DFT results

Compound	Space group	System	Method	Remark	Result
hexagonal BN	-	complex of beryllium incorporated on the boron sublattice and a nitrogen-on-boron antisite, +1 charge state, lattice parameters fixed at experimental values	r2SCAN meta-GGA	such values missed their lab check, which had only other elements	initial-state B 1s binding-energy shift from the perfect crystal (one atom 3.8 Å from the defect's centre, the higher in value of 2 sorts there) 1.84 eV
cubic AsB	F-43m, cubic	complex of beryllium incorporated on the boron sublattice and silicon incorporated on the arsenic sublattice, net charge 0 e	r2SCAN meta-GGA	such values missed their lab check, which had only other elements; one k-point can split like atoms by about 0.3 eV	initial-state B 1s binding-energy shift from the perfect crystal (mean over 2 atoms 2.5 Å from the defect's centre) -0.57 eV; initial-state B 1s binding-energy shift from the perfect crystal (one atom 2.6 Å from the defect's centre) -0.65 eV; initial-state B 1s binding-energy shift from the perfect crystal (mean over 2 atoms 3.6 Å from the defect's centre) -0.17 eV; initial-state B 1s binding-energy shift from the perfect crystal (one atom 4.3 Å from the defect's centre, the lower in value of 2 sorts there) -0.01 eV; initial-state B 1s binding-energy shift from the perfect crystal (mean over 2 atoms 4.3 Å from the defect's centre, the higher in value of 2 sorts there) 0.05 eV